Computed values

Ge₂Ni₄Sr (I4/mcm); DFT (PBE); largest single-site spin moment (m_max) 0.000 Bohr magnetons
AgCrF₆Sr (P-31c); PBE+U; largest single-site spin moment (m_max) 2.920 Bohr magnetons
Co₃Si₃Ti₂V (Amm2); DFT (PBE); largest single-site spin moment (m_max) 0.540 Bohr magnetons
CeOTe (P3m1); DFT (PBE); largest single-site spin moment (m_max) 0.149 Bohr magnetons
CdCl2-type cobalt chloride (R-3m), uniaxially strained by +0.8% along [11-20]; LDA (VWN); largest single-site spin moment (m_max) 2.484 Bohr magnetons; vs expt.: unstrained CoCl2 (rhombohedral, R-3m): ordered moment 3.1 μB (for Co, neutron diffraction)
Ca2ZrVO6 (P-1); PBE+U; largest single-site spin moment (m_max) 0.990 Bohr magnetons
Ag3Ti3CrO8 (R-3m); PBE+U; largest single-site spin moment (m_max) 2.910 Bohr magnetons
CrF₆Zn (R-3); DFT (PBE); largest single-site spin moment (m_max) 1.976 Bohr magnetons